F on O's site next to F on O's site in monoclinic HfO2 (P21/c) (charge -2, on the O site with 3 Hf at 2.04 to 2.14 Å, atom: Hf with 5 O at 2.06 to 2.66 Å and 1 F at 2.25 Å, 1.8 Å from the defect) was studied in PBEsol ΔSCF on r²SCAN geometries (remark: such values missed their lab check, which had only other elements; the frozen core may make Hf's shifts 10 to 20% too large), where its ΔE_B(Hf 4f) relative to the perfect crystal equals -1.84 eV.